Calculated properties

formula; symmetry; functional; V/N [Å^3/atom]
Zn4SSe2Te; Pm; Stillinger-Weber (force field); 23.6